crystal; symmetry; case; functional; E_vac − E_VBM [eV]
(11-20) Hg₃S₂Se surface; P3m1; 4.2 Å film; WC; 5.41
Lu₂PbCl₂; R-3m; atomically thin sheet, 1 layer; r²SCAN+rVV10; 3.37